First-principles data

r2SCAN run on Ni8O7(01-15) (P-3m1), slab: large finished: r2SCAN-calculated oxygen adsorption energy ΔE_O = 0.33 eV, r2SCAN-calculated adsorption energy E_ads for SH = -1.41 eV, r²SCAN adsorption energy difference ΔE_O − ΔE_SH = 1.73 eV
r2SCAN run on Ta5Au4C3(0001) (R-3m) finished: r2SCAN-calculated oxygen adsorption energy ΔE_O = 1.93 eV
r2SCAN run on MgFeIr2(001) (P4/mmm) finished: r2SCAN-calculated oxygen adsorption energy ΔE_O = -0.52 eV, r2SCAN-calculated nitrogen adsorption energy ΔE_N = 0.23 eV, E_ads(N) − E_ads(O) (r2SCAN) = 0.75 eV
r2SCAN run on Na9Ir8O24(001) (P-1), slab: large finished: r2SCAN-calculated oxygen adsorption energy ΔE_O = 3.13 eV, r2SCAN-calculated adsorption energy E_ads for OOH = 4.18 eV, r²SCAN adsorption energy difference ΔE_O − ΔE_OOH = -1.05 eV
r2SCAN run on CaNi35Zn44(001) (P-1) finished: r2SCAN-calculated oxygen adsorption energy ΔE_O = -0.84 eV, r2SCAN-calculated carbon adsorption energy ΔE_C = 1.98 eV, E_ads(C) − E_ads(O) (r2SCAN) = 2.83 eV
r2SCAN run on WMoNi2P4(10-14) (P-6m2) finished: r2SCAN-calculated oxygen adsorption energy ΔE_O = -0.83 eV, E_ads(C) − E_ads(O) (r2SCAN) = 2.60 eV
r2SCAN run on Heusler Co2FeSn(110) finished: r2SCAN-calculated oxygen adsorption energy ΔE_O = -0.45 eV
r2SCAN run on Tl2Sc6Sb3Te6 (P-31m), (2-1-12) surface, slab: large finished: r2SCAN-calculated oxygen adsorption energy ΔE_O = -0.49 eV
r2SCAN run on Ta4PbC2PS2 (P-6m2), (0001) surface, slab: large finished: r2SCAN-calculated oxygen adsorption energy ΔE_O = 1.01 eV
r2SCAN run on Co4Ni16OsPt19(121) (I4) finished: r2SCAN-calculated oxygen adsorption energy ΔE_O = -0.24 eV, r2SCAN-calculated nitrogen adsorption energy ΔE_N = -0.91 eV, E_ads(N) − E_ads(O) (r2SCAN) = -0.67 eV
r2SCAN run on Co3Pt(100) (Amm2), slab: large finished: r2SCAN-calculated oxygen adsorption energy ΔE_O = 0.37 eV
r2SCAN run on Pt3Ag2Au4(0001) (P-3m1) finished: r2SCAN-calculated oxygen adsorption energy ΔE_O = 2.80 eV, r2SCAN-calculated adsorption energy E_ads for OH = 1.35 eV, r²SCAN adsorption energy difference ΔE_O − ΔE_OH = 1.45 eV